Calculated properties

Task: estimate the r²SCAN result for a neutral missing Mg atom in trigonal CaMg$_2$Bi$_2$ in No. 164 (Mg-rich conditions).
Answer: defect formation enthalpy ΔH$_f$ 1.9 eV

Task: estimate the r²SCAN+rVV10 result for a neutral missing Zn atom in tetragonal ZnSnSb$_2$ (zinc tin antimonide) in No. 122 (Zn-rich conditions).
Answer: defect formation enthalpy ΔH$_f$ 1.2 eV

Q: What does r²SCAN give for a neutral missing O atom in monoclinic NpTi$_2$O$_6$ in No. 12 (O-rich conditions)?
A: The defect formation enthalpy ΔH$_f$ is 5.3 eV.

Q: What does r²SCAN+rVV10 give for a neutral missing O atom in rhombohedral InNbO$_3$ in No. 148 (O-rich conditions)?
A: The defect formation enthalpy ΔH$_f$ is 5.5 eV.

Q: What does r²SCAN give for a neutral Se vacancy in Ca2SnSe4 in Pnma (Se-rich)?
A: The defect formation enthalpy ΔH$_f$ is 1.8 eV.

Task: estimate the r²SCAN result for a neutral O vacancy in V2SiO5 in I41/amd (O-rich).
Answer: defect formation enthalpy ΔH$_f$ 5.8 eV

Task: estimate the r²SCAN result for a neutral N vacancy in rock-salt ThN in Fm-3m (N-rich).
Answer: defect formation enthalpy ΔH$_f$ 4.3 eV

Q: What does r²SCAN give for a neutral missing N atom in monoclinic Zr$_2$Ti$_2$N$_3$ in No. 12 (N-rich conditions)?
A: The defect formation enthalpy ΔH$_f$ is 4.0 eV.

Q: What does r²SCAN+rVV10 give for a neutral Ga vacancy in GaAlSb2 in R3m (Ga-rich)?
A: The defect formation enthalpy ΔH$_f$ is 2.6 eV.

Q: What does r²SCAN+rVV10 give for a neutral Cd vacancy in Mg4CdSe5 in P3m1 (Cd-rich)?
A: The defect formation enthalpy ΔH$_f$ is 3.8 eV.

Task: estimate the r²SCAN result for a neutral missing Co atom in tetragonal Fe$_3$CoAl$_4$ in No. 123 (Co-rich conditions).
Answer: defect formation enthalpy ΔH$_f$ 1.5 eV

Task: estimate the r²SCAN result for a neutral missing Sn atom in rhombohedral TiSnS$_2$ in No. 166 (Sn-rich conditions).
Answer: defect formation enthalpy ΔH$_f$ 0.3 eV